First-principles data

- 4H-germanium, iridium at a substitutional site (site 2 of 2), 1 in 32: DFT-LDA (remark: doubtful) total spin moment ms of the cell 0.004 μB, largest on-site spin moment 0.000 μB
- Rh2InP (Pmmn), (100) surface, 7.1 Å film: HISS (remark: doubtful: it includes the strain energy of another functional's geometry) surface energy γ 1.41 J m⁻²
- monoclinic Sc5MoN6 (C2/m), (0 1 0)-oriented surface, 4.7 Å film: HSE calculated E_gap 0.00 eV
- tetragonal Ti3Ta2Ru4Co (P4mm), (1 1 0)-oriented surface, 6.4 Å film: DFT-LDA work function Φ 4.40 eV